Compound & Symmetry & System & Theory & Remark & Enthalpy of formation [eV atom⁻¹] & observed \\
\hline
ordered MnS$_{0.5}$Te$_{0.25}$Se$_{0.25}$ & P$\bar{6}$m2, hexagonal & - & PBEsol & not the ground state; doubtful & -0.28 & - \\
AuNiZn$_{2}$ & Fm$\bar{3}$m, cubic & - & PBEsol & - & -0.20 & - \\
Ag$_{2}$F$_{7}$MnTl & Imma, orthorhombic & - & PBE+U & - & -2.04 & - \\
As$_{2}$CaCdCo & I$\bar{4}$m2, tetragonal & - & r²SCAN & doubtful: it includes the strain energy of another functional's geometry & -0.38 & - \\
AgIr & P$\bar{6}$m2, hexagonal & - & r²SCAN & doubtful: it includes the strain energy of another functional's geometry & 0.37 & - \\
VS2 & Pa-3 & - & MACE-MPA-0 (machine-learned potential) & - & -0.66 & - \\
ordered SrZr$_{0.5}$Hf$_{0.5}$O$_{3}$ & P4/mcc, tetragonal & - & MACE-MPA-0 (machine-learned potential) & - & -3.47 & - \\
FeMn$_{2}$SSe$_{2}$ & P3m1, trigonal & - & PBEsol & - & -0.25 & - \\
ordered Li$_{2}$TiSi$_{0.5}$Ge$_{0.5}$O$_{5}$ & P$\bar{4}$m2, tetragonal & - & MACE-MPA-0 (machine-learned potential) & - & -2.67 & - \\
Eu3PdNiAg & P21/m & - & PBE+U & - & -0.31 & - \\
AuCu$_{2}$In$_{2}$Ni & P3m1, trigonal & - & rSCAN & doubtful: it includes the strain energy of another functional's geometry & -0.05 & - \\
4H-zinc sulfide & P6$_{3}$mc, hexagonal & initialized in form 2 of P63mc & PBEsol & doubtful: the k-mesh, or the interpolation on it, may be too coarse & -0.82 & ZnS (zinc blende, F-43m): formation enthalpy -203 kJ/mol (298 K) \\
B2 CoFe & Pm-3m & - & r2SCAN+rVV10 & - & -0.23 & - \\
Ba$_{3}$O$_{9}$TaTi$_{2}$ & P4/mmm, tetragonal & - & r²SCAN & - & -3.40 & - \\
MoNb & R$\bar{3}$m, rhombohedral & - & PBEsol & - & 0.27 & - \\
Na2O & Pnma & - & PBE & - & -1.14 & Na2O (Fm-3m): formation enthalpy -414.22 kJ/mol (298.15 K) \\